Computed values

SrPb intermetallic (P2_1/m, monoclinic) by PBEsol -> electronic density of states near the Fermi level (within about 0.4 eV) 0.459 states/eV per atom
YPtGa3 (I-4m2) by r2SCAN -> electronic density of states near the Fermi level (within about 0.4 eV) 0.363 states/eV per atom
ordered TiSi0.5Ge0.5 (P2/m, monoclinic), neutral Vac_Ti center, 24 atoms/cell by r2SCAN -> electronic density of states near the Fermi level (within about 0.4 eV) 0.615 states/eV per atom
tantalum molybdenum rhenium sulfide (TaMo2ReS8) (Pmm2, orthorhombic) by LDA -> electronic density of states near the Fermi level (within about 0.4 eV) 0.369 states/eV per atom
strontium titanium molybdenum oxide (Sr2TiMoO6) (I4/m, tetragonal), neutral O_i center, 30 atoms/cell by PBEsol (remark: doubtful: the average over energy may be far from the value at the Fermi level itself, and can even change the other way) -> electronic density of states near the Fermi level (within about 0.4 eV) 0.276 states/eV per atom
V3WC4 (Pm-3m), B substituting for C (next to 6 V), 25% B by RPBE -> electronic density of states near the Fermi level (within about 0.4 eV) 0.523 states/eV per atom
GaB2As3 (P3m1, trigonal) by PBEsol -> electronic density of states near the Fermi level (within about 0.4 eV) 0.116 states/eV per atom
ordered Hf0.5Zr0.5C (R-3m, rhombohedral) by PBE -> electronic density of states near the Fermi level (within about 0.4 eV) 0.151 states/eV per atom
MoCrAl intermetallic (I4mm, tetragonal), neutral Vac_Mo center, 27 atoms/cell by RPBE -> electronic density of states near the Fermi level (within about 0.4 eV) 0.790 states/eV per atom, spin polarization P close to the Fermi level -0.36 %, total magnetization of the cell 2.636 μB, largest atomic spin magnetic moment 0.558 μB
NbSSe (P-6m2), Te substituting for Se, 1 in 8 by LDA (remark: doubtful) -> electronic density of states near the Fermi level (within about 0.4 eV) 0.723 states/eV per atom
hafnium niobium carbide (Hf5NbC6) (P-3m1, trigonal) by r2SCAN+D3(BJ) -> electronic density of states near the Fermi level (within about 0.4 eV) 0.186 states/eV per atom
ZnPb (Pm-3m), neutral Zn vacancy, 32-atom cell by PBE (remark: doubtful) -> electronic density of states near the Fermi level (within about 0.4 eV) 0.457 states/eV per atom